Simulation summary

[PBEsol] 4H-silicon carbide, bismuth incorporated on the carbon sublattice, polytype: 4H, site: C (hexagonal), charge: +1 e (remark: from a small supercell, whose images affect the defect strongly): on-site force constant of Bi (softest direction) = 25.1 eV/Å², on-site force constant of Bi (intermediate direction) = 25.5 eV/Å², on-site force constant of Bi (stiffest direction) = 25.5 eV/Å²
[HSE06] c-silicon, substitutional bismuth, in the q = +1 charge state (remark: from a small supercell, whose images affect the defect strongly): on-site force constant of Bi (in any direction) = 12.6 eV/Å²
[PBEsol] zinc blende GeSi (F-43m), bismuth incorporated on the silicon sublattice, modeled as ordered, charge state q = +1 (remark: from a small supercell, whose images affect the defect strongly): on-site force constant of Bi (in any direction) = 10.7 eV/Å²
[PBEsol] wurtzite aluminum nitride, bismuth incorporated on the aluminum sublattice, electrically neutral: on-site force constant of Bi (softest direction) = 17.9 eV/Å², on-site force constant of Bi (intermediate direction) = 19.4 eV/Å², on-site force constant of Bi (stiffest direction) = 19.4 eV/Å²